the silylation channel of the gas-phase Ga(CH<sub>3</sub>)<sub>3</sub> + SiHCl<sub>3</sub> reaction leading to Ga(SiCl<sub>3</sub>)(CH<sub>3</sub>)<sub>2</sub> + CH<sub>4</sub> was studied in CCSD(T)//ωB97X-D3(BJ) (remark: not checked against measurements; its basis overbinds saddles with such heavy atoms, so the barrier is probably too low), where its activation enthalpy at 298 K relative to the separated reactants on the singlet surface equals 132.4 kJ mol⁻¹.
Within r²SCAN-D4//PBE0-D3(BJ), the gas-phase reaction AlH2(OEt) → AlH + EtOH (remark: not checked against measurements) is found to have a ΔH‡_298K for a single step of 279.8 kJ mol⁻¹.
Within r²SCAN-D4//PBE0-D3(BJ), the gas-phase reaction WO2Br2 + SiH4 → WO2HBr + SiH3Br (remark: not checked against measurements) is found to have a one-step activation enthalpy at 298 K relative to the separated reactants of 104.7 kJ mol⁻¹.
the gas-phase oxygen transfer MoO2(acac)2 + CO → MoO(acac)2 + CO2 (acac: acetylacetonate) was studied in PBE0-D3(BJ)//ωB97X-D3(BJ) (remark: the same calculation in ωB97M-V missed its lab check on activation energies; spin-contaminated), where its activation enthalpy at 298 K relative to the separated reactants on the singlet surface equals 100.4 kJ mol⁻¹.
Within r²SCAN-D4//ωB97X-D3(BJ), the gas-phase reaction Al(CH3CH(CH3)O)(CH3)2 + cyclo[OSiH2OSiH2OSiH2OSiH2] → Al(OSiH2OSiH2OSiH2OSiH2CH3)(CH3CH(CH3)O)(CH3) (second reactant: a molecular model of a siloxane ring of four Si; surface modeled: silica) (remark: not checked against measurements) is found to have an activation enthalpy at 298 K relative to the separated reactants on the singlet surface of 14.2 kJ mol⁻¹.
the gas-phase reaction ScBr3 + H2O → ScBr2(OH) + HBr was studied in ωB97M(2)//PBE0-D3(BJ) (remark: not checked against measurements; the saddle lies below the separated products; the reactants first form a complex; the barrier from the reactants' complex may be much higher), where its one-step activation enthalpy at 298 K relative to the separated reactants equals -25.7 kJ mol⁻¹.
Within ωB97M-V//PBE0-D3(BJ), the gas-phase reaction Ru(Me-amd)3 + H2O → Ru(OH)(Me-amd)2 + HMe-amd (Me-amd: N,N'-dimethylacetamidinato) (remark: not checked against measurements; the saddle lies below the separated products; the barrier from the reactants' complex may be much higher) is found to have a one-step activation enthalpy at 298 K relative to the separated reactants of 19.2 kJ mol⁻¹, a ΔG‡ (298 K, 1 bar), one step, relative to separated reactants of 67 kJ mol⁻¹, a ΔG‡ (500 K, 1 bar), one step, relative to separated reactants of 99 kJ mol⁻¹ and a ΔG‡ (700 K, 1 bar), one step, relative to separated reactants of 130 kJ mol⁻¹.
the gas-phase reaction RuCp(allyl)(CO) + H2 → RuCpH(CO) + propene was studied in r²SCAN-D4//PBE0-D3(BJ) (remark: not checked against measurements; oxidative addition wasn't searched), where its one-step activation enthalpy at 298 K relative to the separated reactants equals 170.7 kJ mol⁻¹.